{"compound": "rhombohedral AlGa5N6", "space_group": "#146", "system": "-2.4% biaxial strain in the (0001) plane, other dimensions held", "method": "r²SCAN+rVV10", "calculated minimum vertical band gap [eV]": 2.949}
{"compound": "CdZnP4", "space_group": "F222", "method": "PBE", "calculated minimum vertical band gap [eV]": 1.590}
{"compound": "cubic K2O6TaV", "space_group": "#225", "system": "on the lattice of K2TaNbO6", "method": "HSE06", "calculated minimum vertical band gap [eV]": 1.667}
{"compound": "calomel (ClHg)", "method": "GLLB-SC", "calculated minimum vertical band gap [eV]": 4.193}
{"compound": "4H-CSi", "space_group": "#186", "system": "at 15 GPa", "method": "GW (G₀W₀@PBE)", "calculated minimum vertical band gap [eV]": 4.333, "measured": "CSi (3C, F-43m) at ambient pressure: smallest direct gap = 5.8 eV (X5v-X1c critical point transition, assigned with band calculation, reflectivity)"}
{"compound": "Sc2GaN3", "space_group": "P-3m1", "method": "LDA", "calculated minimum vertical band gap [eV]": 1.929}
{"compound": "orthorhombic AlGaPSb", "space_group": "#25", "method": "TPSS", "calculated minimum vertical band gap [eV]": 0.479}
{"compound": "GeSi4", "space_group": "R-3m", "system": "-0.75% uniaxial strain along [1-100]", "method": "optB88-vdW", "calculated minimum vertical band gap [eV]": 1.249}
{"compound": "Li2SrSiO4", "space_group": "P3121", "method": "HSE06@PBE", "calculated minimum vertical band gap [eV]": 6.723}
{"compound": "rhombohedral BiKTe2", "space_group": "#166", "system": "+1.6% biaxial strain in the (0001) plane, other dimensions held", "method": "WC", "calculated minimum vertical band gap [eV]": 1.100}
{"compound": "rhombohedral ordered InSe0.5S0.5", "space_group": "#160", "system": "+1.12% shear strain between [1-100] and [0001]", "method": "r²SCAN+rVV10", "calculated minimum vertical band gap [eV]": 0.856}
{"compound": "orthorhombic C2Si", "space_group": "#44", "method": "PBEsol", "calculated minimum vertical band gap [eV]": 1.596}